Calculated properties

| Formula | Symmetry | Functional | Mean hole mass [mₑ] |
|---|---|---|---|
| LiInGeO4 | P4122 | r2SCAN+rVV10, averaged at 300 K | 4.48 |
| cubic Pb$_2$MgTeO$_6$ | - | r2SCAN+rVV10, averaged at 300 K | 0.85 |